Simulation summary

Sn-O bond breaking by H2O in the water-solvated Sn(OH)-OSnOH cluster model of SnO, 3 extra explicit H2O, pure water, hydrolysis reaction
functional: LC-ωPBE-D3(BJ)/SMD//B3LYP-D4
remark: this method missed its lab check; no saddle was found, so a constrained structure stands in for it; includes the metal's uptake of water; the metal may hold too few waters; forms with a further bridge, which can be much lower, were left out
activation free energy ΔG‡ for breaking the Sn-O bond at 25 °C (referenced to infinitely separated reactants): -56.8 kJ/mol

acidic Cd–Se hydrolysis (cluster: Cd(OH)(H2O)2-SeH, model for: CdSe, etchant: aq. H3O⁺), 3 extra explicit H2O, [etchant] = 1 M, hydrolysis pathway
functional: LC-ωPBE-D3(BJ)/SMD//B3LYP-D4
remark: this method missed its lab check; a structure keeps a stray imaginary mode; includes the metal's uptake of water; the metal may hold too few waters
Gibbs energy of the transition state relative to the separated reactants (2 Cd-O bonds form and Cd-Se breaks, 25 °C): 2.2 kJ/mol

Zn-Te bond breaking by H2O in the water-solvated Zn(OH)(H2O)2-TeH cluster model of ZnTe, 3 extra explicit H2O, pure water, hydrolysis reaction
functional: r2SCAN-D4/SMD//B3LYP-D4
remark: this method missed its lab check; the vibrations don't confirm a saddle; includes the metal's uptake of water; the metal may hold too few waters
activation free energy ΔG‡ for breaking the Zn-Te bond at 25 °C (referenced to infinitely separated reactants): 33.9 kJ/mol

Ge–H bond oxidation in GeH(GeH3)2-H (germanium cluster model) by aqueous Br2, one-step oxidation pathway at c_etchant = 1 M, model with 3 additional explicit H₂O
functional: r2SCAN-D4/SMD//B3LYP-D4
remark: this method missed its lab check; no saddle was found, so a constrained structure stands in for it
ΔG‡ relative to separated reactants (Ge-Br and H-Br forming, Ge-H and Br-Br breaking, 25 °C): 39.5 kJ/mol